Calculated properties

formula; system; theory; remark; energy of the defect at the boundary minus that of the same defect in bulk TiSi2 [eV]
interstitial C hopping along the (011) twin boundary in C54-type TiSi2; with a the shortest axis and c the longest; RPBE; not checked against measurements; -0.13
diffusion of the pair of substitutional S and a vacancy on Si sites along the coherent interface of C54 TiSi2(001) with O-terminated α-quartz SiO2(0001); matched at 1:1 surface cells, rotated by 0.1°, SiO2 strained by -2.9% and -3.4%, with a the shortest axis and c the longest; r2SCAN meta-GGA; "this method missed its lab check; an idealized interface"; -2.81